First-principles data

CsKAu2F8 (No. 44)
functional: HISS+SOC
calculated smallest direct gap: 5.958 eV

ZrSnO4 (C2/c)
functional: rigid-ion Morse (force field)
energy relative to the I-4m2 structure: 18.81 meV/atom

HfIrCu2 (No. 123)
functional: LDA
density of states within about 0.2 eV of the Fermi level: 0.756 states/eV per atom
mean Fermi velocity: 3.463 10⁵ m/s

MoN2F4 (No. 2), at p = 4 GPa
functional: optB88-vdW
volume: 13.3 Å³ per atom

Cs2SCl4Br2 (No. 139)
functional: HSE06
lowest optical phonon at the zone centre (negative if imaginary): 37.00 cm⁻¹

In2GeS (No. 122)
functional: r²SCAN
highest zone-centre vibration of the computed cell: 245.2 cm⁻¹

dihafnium nitride (No. 141)
functional: GGA-PBEsol
remark: doubtful
Drude plasma energy (in the basal plane): 3.403 eV

LaYPtZn (Amm2)
functional: r²SCAN
density of states within about 0.2 eV of the Fermi level: 0.879 states/eV per atom
mean Fermi velocity: 3.177 10⁵ m/s
Drude plasma energy (mean over directions): 3.552 eV
resistivity times mean free path, ρλ (mean over directions): 15.77 10⁻¹⁶ Ω m²

Sc4As3S (No. 65)
functional: MACE-MPA-0 (machine-learned potential)
remark: without LO-TO splitting
highest zone-center phonon: 262 cm⁻¹

Fe2Ga2S5 (No. 164), +2.4% uniaxial strain parallel to [11-20]
functional: rMS-RPBEl
remark: not the ground state
density of states within about 0.2 eV of the Fermi level: 0.193 states/eV per atom
spin polarisation near the Fermi level: -20.44 %
largest spin moment on one atom: 3.491 μB

WMoGe4 (No. 123)
functional: HSE06
calculated band gap: 0.00 eV

MgCdSTe (R3m)
functional: PBEsol on HSE06 bands + SOC
remark: doubtful
hole mobility at 300 K (in the basal plane): 128.8 cm²/(V s)
hole mobility at 300 K (along c): 7.052 cm²/(V s)
hole mobility at 300 K (in the strained plane, on average): 128.8 cm²/(V s)
hole mobility at 300 K (normal to the strained plane): 7.052 cm²/(V s)

Ca2AlTaO6 (No. 225)
functional: r²SCAN+rVV10
electron effective mass: 0.78 electron masses

BaMgSnSe4 (No. 125)
functional: r²SCAN
formation energy: -1.34 eV per atom

RuAl2 (Cmcm)
functional: rSCAN
density of states within about 0.2 eV of the Fermi level: 0.329 states/eV per atom

Sc2ZrN3 (No. 71), -0.5% uniaxial strain parallel to [010]
functional: GGA-PBEsol
density of states within about 0.2 eV of the Fermi level: 0.185 states/eV per atom
energy relative to the unstrained cell: 0.406 meV/atom
uniaxial stress, positive in tension: -2.361 GPa

Pt2AuCu (No. 123)
functional: r²SCAN+D3(BJ)
density of states within about 0.2 eV of the Fermi level: 0.815 states/eV per atom
mean Fermi velocity: 4.610 10⁵ m/s

L12 Ni3Mn (Pm-3m)
functional: r²SCAN
density of states within about 0.2 eV of the Fermi level: 0.475 states/eV per atom
spin polarisation near the Fermi level: -30.11 %
largest spin moment on one atom: 3.615 μB
measured: ordered moment = 3.18 μB (Cu3Au type, ordered, for Mn, 298 K, neutron diffraction)

LaNiBN (No. 129)
functional: PET-OMAD-S (machine-learned potential)
lowest optical phonon at the zone centre (negative if imaginary): 48.68 cm⁻¹

CoNi2 (I4/mmm), +1% biaxial strain in the (001) plane
functional: SevenNet-0 (machine-learned potential)
energy relative to the unstrained cell: 1.290 meV/atom
mean in-plane stress, positive in tension: 1.860 GPa

BePb2SSe2 (No. 164)
functional: PET-OMAD-S (machine-learned potential)
formation energy: -0.41 eV per atom

VWMoRu (No. 216)
functional: r²SCAN
lattice constant a: 6.165 Å
density: 12.24 g/cm³
mean distance to the nearest neighbour: 2.670 Å

Nb5Mo3 (No. 65), in the unit cell of V5Mo3
functional: r²SCAN
density of states within about 0.2 eV of the Fermi level: 0.578 states/eV per atom

Y2Sc3In2N7 (No. 160)
functional: r²SCAN+D3(BJ)
electron effective mass: 0.49 electron masses

Ti2WNbRu4 (No. 123)
functional: GGA-PBEsol
volume: 14.6 Å³ per atom

Ti3NbZn2 (No. 123)
functional: WC
calculated band gap: 0.00 eV

LiScPtSi (No. 216), biaxially strained by +2% in the (001) plane, cell otherwise fixed
functional: GGA-PBEsol
energy relative to the unstrained cell: 9.515 meV/atom
mean in-plane stress, positive in tension: 5.367 GPa

CdSnAs2 (P-4m2), +2.4% biaxial strain in the (001) plane
functional: mBEEF
volume: 29.1 Å³ per atom

scheelite LuNbO4 (I41/a)
functional: r²SCAN
hole mass (harmonic mean over directions): 2.060 m_e
highest zone-centre vibration of the computed cell: 798.9 cm⁻¹

pyrochlore lutetium titanate, at p = 1.5 GPa
functional: HSE06+BSE
refractive index at 589 nm with excitons: 2.428

CsKAuP (No. 11)
functional: r²SCAN
volume: 31.8 Å³ per atom

ZrSn2C3 (No. 44)
functional: r²SCAN
volume: 16.4 Å³ per atom